Computed values

When the (0 1 0) surface plane of Ag2 Al1 Te3 (Cc) (film thickness 13.3 Å) is calculated with DFT-HSE06, the work function is 5.85 eV.
When Ge1 O1 Sr3 (Imma) is calculated with DFT-r2SCAN, the energy of formation is -1.61 eV/atom.
We ran HISS on a neutral Sb-on-Te antisite (6-fold site) in a sheet of Bi2Sb2Se3Te3 (20-atom cell) and found that its calculated widest gap near the Fermi level is 0.457 eV, its calculated gap between filled and empty levels is 0.457 eV, its net spin moment of the cell is 1 μB and its largest spin moment on one atom is 0.245 μB.
When Rh1 W1 (Pmma) is calculated with DFT-r2SCAN, the volume is 14.7 Å³/atom.
When Au2 Mg1 Sc1 Si2 (P-6m2) is calculated with DFT-r2SCAN, the density of states within about 0.2 eV of the Fermi level is 0.304 states/eV per atom.
When a neutral O monovacancy (V(O)) (next to 6 La) in La3 Lu1 O9 Y2 (P3m1) (relative to the pure elements, supercell of 45 atoms) is calculated with DFT-PBEsol, the defect formation energy is 6.52 eV.
When RhCu5Al6 (Cmmm) is calculated with optB88-vdW, the density of states within about 0.4 eV of the Fermi level is 0.186 states/eV per atom.
When CaLa2AgAu5 (Amm2) is calculated with DFT-r2SCAN, the energy of formation is -0.75 eV/atom.
We ran rMS-RPBEl on a neutral Pt monovacancy (V(Pt)) in In1 Pt1 Rh2 (P4/mmm) (calculated in a cell of 32 atoms) and found that its density of states within about 0.4 eV of the Fermi level is 0.882 states/eV per atom.
We ran r2SCAN+rVV10 on the (0 1 0) surface plane of α-RuP4 (film thickness 11.6 Å) (remark: doubtful: it includes the strain energy of another functional's geometry) and found that its surface energy is 2.15 J/m2.
We ran HSEsol on LaGaAl (P63/mmc) and found that its density of states within about 0.4 eV of the Fermi level is 0.459 states/eV per atom.
When a neutral Te-on-Bi antisite defect (Te(Bi)) (next to 2 Se and 4 Te) in a sheet of Bi2 Sb4 Se1 Te8 (calculated in a cell of 30 atoms) is calculated with DFT-HSE06, the calculated widest gap near the Fermi level is 0.421 eV and the calculated gap between filled and empty levels is 0.000 eV.